Calculated properties

The (001) face of orthorhombic Hf2N3Ti (space group Immm) (thickness t = 14.0 Å) was studied in PBEsol, where its mean nearest-neighbor separation equals 2.148 Å, its slab thickness d between the centres of the outermost atoms equals 12.31 Å and its shortest nearest-neighbor distance equals 2.052 Å.
Within PBE+D3(BJ), a two-dimensional crystal of 3R-tantalum(IV) selenide (2 ML) is found to have a mean nearest-neighbor separation of 2.598 Å, an out-of-plane distance between the outermost atoms of 9.665 Å and an average spacing between adjacent layers of 6.296 Å.